## tetragonal BaTeSe2 (No. 99), (001) biaxial strain, ε = +1%
HSE03 results
calculated band gap: 0.00 eV

## tetragonal K5AuO2Te (No. 123)
HSE03+SOC results
average volume per atom: 30.1 Å³ per atom

## Sn4Se3Te (R-3m)
DFT (r2SCAN) results
theoretical density: 6.123 g cm⁻³
average nearest-neighbor distance ⟨dNN⟩: 3.036 Å
lattice parameter a: 4.321 Å
lattice parameter c: 42.22 Å
mean distance d_avg of the 6 nearest atoms from the Sn site: 3.054 Å

## monoclinic NaO3 (No. 4), 20 GPa
DFT (r2SCAN) results
remark: doubtful: the cell's symmetry or starting geometry may have kept it from a lower structure
min. optical phonon freq. at Γ (imag. as negative): 92.50 cm-1

## spinel CaIn2S4
DFT (r2SCAN) results
static dielectric constant: 11.6

## tetragonal ordered Mg0.25Cd0.25Zn0.5O (No. 119)
M06-2X results
calculated lowest direct band-gap energy E_dir: 7.359 eV

## cubic NaScOsH6 (No. 216), 8 GPa
DFT (r2SCAN) results
remark: without LO-TO splitting
highest Γ-point phonon frequency: 2096 cm-1

## rhombohedral ScFClI (No. 160)
HSE06+D3(BJ) results
remark: doubtful
effective mass of electrons: 1.10 mₑ